Calculated properties

praseodymium ruthenium silicide PrRuSi (P4/nmm), Zr dopant on a Pr site, on 1 of 8 sublattice sites by SevenNet-l3i5 (machine-learned potential) → ΔE_sub 0.17 eV
Ti2W2CN (I-4m2), (100) surface, 4.2 Å thick by DFT (PBEsol) → work function 3.98 eV
Ir4In3Sn3 (P2/m) by DFT (PBEsol) → formation energy -0.19 eV per atom
intermetallic Cu2In3 (P-3m1), Cd dopant on an In site (11-fold site), on 1 of 18 sublattice sites by DFT (r2SCAN) → a-axis lattice constant 4.501 Å, unit cell dimension c 5.446 Å, average distance from the dopant site to its 11 nearest neighbors 2.962 Å, relative variation of the volume per atom -0.745 %
barium copper bismuth selenide BaCuBiSe3 (P21/m), (010) surface, 8.3 Å thick by DFT (r2SCAN) → ionization energy 4.43 eV
PdPt3S4 (P42/m), neutral Pt vacancy (site 1 of 2), 32-atom cell by DFT (r2SCAN) → mean radial shift ⟨Δr⟩ of the defect's first neighbours (negative if inward) 0.008 Å, maximum host-atom displacement Δr_max 0.049 Å
niobium nitride Nb4N5 (I4/m) by PBEsol+DMFT → long-time d-shell moment in the paramagnet (maximum over sites) 0.046 Bohr magnetons, largest instantaneous d-shell moment m_inst 1.551 Bohr magnetons, effective mass enhancement 1.074
intermetallic Ru4Ir4Co (I4/mmm), neutral Co-on-Ru antisite defect, 27-site supercell by DFT (r2SCAN) → density of electronic states g(E) within roughly 0.4 eV on either side of the Fermi level 0.988 states/eV per atom
Fe3CoNi (P4mm), (110) surface, 6.9 Å film by DFT (r2SCAN) → work function 4.57 eV
Li2BaGeO4 (I-42m), (100) surface, 5.4 Å thick by SevenNet-0 (machine-learned potential) → E_surf 0.69 J m-2
niobium carbide Nb2C (Pnma), Ti dopant on a Nb site (site 2 of 2), on 1 of 16 sublattice sites by MACE-MPA-0 (machine-learned potential) → ΔE_sub -0.28 eV
intermetallic TaPd2Cu (P4/mmm), (110) surface, 8.0 Å thick by MACE-MPA-0 (machine-learned potential) → E_surf 1.76 J m-2
magnesium cadmium telluride MgCd5Te6 (P-4m2), P dopant on a Te site (site 1 of 3), on 1 of 12 sublattice sites by BLYP (remark: doubtful: it includes the strain energy of another functional's geometry) → ΔE_sub 1.62 eV
intermetallic PtAuGa2, slab cut parallel to the (110) plane, film thickness ~9 Å, plane indexed on the ordered lattice, Zn replacing the outermost Ga atoms by hybrid DFT (HSE06) (remark: doubtful) → density of electronic states g(E) within roughly 0.2 eV on either side of the Fermi level 0.213 states/eV per atom
strontium vanadium aluminum sulfide SrVAlS4 (P4/nbm) by DFT (LDA) → net magnetic moment μ 0.29 μB per atom
V8Zn (I4/mmm), neutral V vacancy (next to 12 V and 2 Zn), 27-atom cell by DFT (LDA) → density of electronic states g(E) within roughly 0.4 eV on either side of the Fermi level 1.329 states/eV per atom
titanium molybdenum carbide Ti5Mo2C7 (R-3m) by DFT (LDA) → density of electronic states g(E) within roughly 0.4 eV on either side of the Fermi level 0.292 states/eV per atom
AgBC4P4 (P-43m) by hybrid DFT (HSE06) → G_VRH 3.56 GPa, Hill Young's modulus E_H 10.20 GPa, elastic modulus C11 28.44 GPa, elastic modulus C12 23.89 GPa, elastic modulus C44 4.80 GPa, polycrystalline Poisson's ratio ν (Hill average) 0.433
yttrium manganese germanide YMn2Ge2 (I4/mmm), neutral Y-on-Mn antisite defect, vs. pure elements, 25 atoms/cell by PET-OMat-S (machine-learned potential) → ΔE_f 1.56 eV
vanadium sulfide V3S2 (I4/mmm), freestanding sheet, 2L by MS-B86bl → calculated bandgap energy 0.00 eV
cesium palladium mercury chloride Cs2PdHgCl6 (I4/mmm), (100) surface, 3.7 Å thick by r2SCAN+SOC (remark: doubtful: it includes the strain energy of another functional's geometry) → E_surf 0.20 J m-2
potassium gold carbide KAuC2 (P4/mmm), neutral Au self-interstitial, 32-site supercell by hybrid DFT (HSE06) → calculated max. energy gap near E_F 1.973 eV, calculated gap between the highest occupied and lowest unoccupied levels 0.000 eV
Si7C (Pm), Mg substituting for Si (site 2 of 7), 1 in 28 by r2SCAN+SOC → ΔE_sub 1.23 eV
intermetallic Mg3Ga (P-6m2), (11-20) surface, 4.8 Å thick by HISS → work function 3.45 eV
intermetallic Mg3Pd (P63/mmc), (11-20) surface, 4.6 Å thick by r2SCAN+SOC (remark: doubtful) → work function 3.41 eV
lithium barium tantalum oxide LiBa4Ta3O12 (Im-3m), neutral Li-on-Ta antisite defect, 40-site supercell by DFT (r2SCAN) → total magnetic moment per cell 4 Bohr magnetons, maximum spin magnetic moment on a single atom 0.841 Bohr magnetons
intermetallic La2Ru2Al (Immm) by hybrid DFT (HSE06) (remark: doubtful: it includes the strain energy of another functional's geometry) → formation energy -0.45 eV per atom
hafnium cobalt copper germanide Hf2CoCuGe2 (P3m1), (11-20) surface, 4.1 Å thick by DFT (r2SCAN) → E_surf 1.89 J m-2
vanadium gallium carbide V6Ga2C, slab cut parallel to the (101) plane, ca. 9 Å thick, in the ordered crystal's own setting by DFT (PBEsol) (remark: doubtful: the average over energy may be far from the value at the Fermi level itself, and can even change the other way) → density of electronic states g(E) within roughly 0.2 eV on either side of the Fermi level 0.842 states/eV per atom
tantalum molybdenum nitride TaMoN (R3m), (11-20) surface, 7.4 Å thick by hybrid DFT (HSE06) → calculated bandgap energy 0.00 eV
Bi2Sb4S4Te5, Ge dopant on a Bi site (next to 2 S and 4 Te) in a sheet, on 1 of 4 sublattice sites by DFT (LDA) (remark: doubtful) → total magnetic moment per cell 0.026 Bohr magnetons, maximum spin magnetic moment on a single atom 0.003 Bohr magnetons
intermetallic TaMn (Pm-3m), (110) surface, 8.6 Å thick by optB88-vdW (remark: doubtful: it includes the strain energy of another functional's geometry) → E_surf 3.20 J m-2